Within HSE06, S on F's site in KAsF6 in R-3m (remark: further charges may be stable) is found to have a (0/−) level relative to the valence band maximum of 5.78 eV and a (0/−) level's depth below the conduction band minimum of 2.18 eV.

A neutral P vacancy in Ba3In2P4 in C2/c (site 8f at 0.16 0.09 0.57, P-rich) was studied in r2SCAN+rVV10, where its ΔE$_{f}$ without atomic relaxation equals 2.48 eV and its change in net magnetic moment equals 1 Bohr magnetons.

A neutral titanium vacancy in TaTi$_{3}$C$_{4}$ in #65 (4f site (0.25, 0.25, 0.5), under Ti-rich conditions) was studied in r2SCAN, where its ΔE$_{f}$ without atomic relaxation equals 8.04 eV and its change in net magnetic moment equals 0.0 Bohr magnetons.

A hydrogen vacancy in NdSO$_{5}$H in #14 (in the growth regime where the defect forms most readily) was studied in r2SCAN with HSE06 band edges, where its formation energy with the Fermi level at midgap equals 0.24 eV.

A vanadium substitutional on magnesium in MgCa$_{4}$Si$_{2}$N$_{6}$ in #70 (in the growth regime where the defect forms most readily) was studied in r2SCAN with HSE06 band edges, where its formation energy E$_{f}$ of the defect with charge -3 for a Fermi level at the top of the valence band equals 12.57 eV.

Within r2SCAN, the (11-20) surface of SnMo6Se8 in R-3 (ending in half a plane of Se over half a plane of Se and Mo) is found to have a change in distance of the outermost Se atoms from the slab midplane on relaxation of 0.01 angstrom.

Si on Ga's site in CuAu-ordered InGaP2 in P-4m2 was studied in DD-RSH-CAM, where its (+/0) level relative to the valence band maximum equals 1.81 eV and its (+/0) level's depth below the conduction band minimum equals 0.01 eV.

Within r2SCAN with HSE06 band edges, an oxygen substitutional on nitrogen in LiNaB$_{2}$N$_{2}$H$_{10}$ in #2 (2i, frac. coords. 0.49 0.22 0.12, atomic μ fixed by the host's decomposition phases) is found to have a formation energy E$_{f}$ of the defect with charge +1 for a Fermi level at the top of the valence band of -0.26 eV, a formation energy E$_{f}$ of the defect with charge 0 for a Fermi level at the top of the valence band of 3.48 eV and a formation energy E$_{f}$ of the defect with charge -1 for a Fermi level at the top of the valence band of 5.45 eV.

A nitrogen substitutional on oxygen in MgSe$_{2}$O$_{5}$ in #60 (Wyckoff 4c, x = 0, y = 0.43, z = 0.25, in the chemical potential limit that most favors the defect) was studied in r2SCAN with HSE06 band edges, where its formation energy E$_{f}$ of the defect with charge +1 for a Fermi level at the top of the valence band equals 3.59 eV, its formation energy E$_{f}$ of the defect with charge 0 for a Fermi level at the top of the valence band equals 3.82 eV and its formation energy E$_{f}$ of the defect with charge -1 for a Fermi level at the top of the valence band equals 5.22 eV.

Within HSE06, MoNbTe$_{4}$ in #6 is found to have a computed monolayer energy gap of 0.50 eV.

A lead-on-zirconium antisite defect in Ti$_{2}$ZrPb$_{3}$O$_{9}$ in #25 was studied in r2SCAN with HSE06 band edges, where its 0–0 transition energy for electron capture starting from charge state -1 equals 1.90 eV, its lattice reorganization energy λ (e⁻ capture, initial q = -1) equals 1.16 eV, its mean phonon energy E$_{ph}$ for capture of an electron by the -1 charge state equals 51 meV, its classical energy barrier to non-radiative electron capture by the defect in charge state -1 equals 0.12 eV, its emission peak energy for radiative electron capture in charge state -1 equals 0.74 eV and its spectral width of the emission at T = 300 K (e⁻ capture, initial q = -1) equals 0.66 eV.

Within r2SCAN+rVV10 with HSE06 band edges, a tellurium-on-antimony antisite defect in InCdSbTe in #160 (in the growth regime where the defect forms most readily) is found to have a formation energy with the Fermi level at midgap of 0.09 eV.